Computed values

Q: What does r²SCAN+rVV10 give for an isolated slab with 6 metal-atom layers built from bulk ferroelectric Pca21 ZrO$_2$ in the (100) orientation (polar axis c, at +1.5% biaxial strain, bare) (remark: the same calculation in HSE06 missed its lab check; it may have no barrier to the lower form; only metastable; the k-mesh can miss a band edge)?
A: The E$_{vac}$ − E$_{VBM}$(bulk) averaged over both surfaces is 7.69 eV.

Q: What does one-shot HSE06 on r²SCAN+rVV10 orbitals and geometries give for a free-standing (-111) film of 5 cation layers cut from monoclinic (P21/c) Hf0.5Zr0.5O2 (Hf and Zr in alternate planes, with 1 × (O replaced by 2 Cl) on each face per 44 Å² cell) (remark: not checked against measurements; the k-mesh can miss a band edge)?
A: The IE (higher-E$_{vac}$ face) is 8.27 eV, the ionization energy of the surface with the lower vacuum level is 8.24 eV, the electron affinity of the surface with the higher vacuum level is 3.28 eV, the electron affinity (EA) on the lower-vacuum-level side is 3.25 eV and the calculated E$_g$ (counting any surface states) is 4.99 eV.